First-principles data

LAK gives Hf4GeC2P in #187 a DOS within ~0.2 eV of EF of 0.285 states/eV per atom.